Computed values

the surface reaction CH₃NC(CH₃)NCH_ads → CH₃NC(CH₃)NC_ads + H_ads on single-crystal Ru(0001) was studied in r2SCAN+rVV10//rev-vdW-DF2 (remark: not checked against measurements), where its reaction energy relative to isolated adsorbed species, without coadsorbate interactions equals -0.23 eV.
the gas-phase reaction Zr(NEt2)4 + HF → ZrF(NEt2)3 + HNEt2 was studied in transition-state theory on ωB97M-V//PBE0-D3(BJ) (remark: not checked against measurements; the reactants first form a complex; the barrier from the reactants' complex may be much higher), where its lg(k′/s⁻¹) at 200 °C and 100 Pa coreactant partial pressure, pseudo-first-order equals 6.4, its lg(k′/s⁻¹) at 300 °C and 100 Pa coreactant partial pressure, pseudo-first-order equals 5.6 and its lg(k′/s⁻¹) at 400 °C and 100 Pa coreactant partial pressure, pseudo-first-order equals 5.1.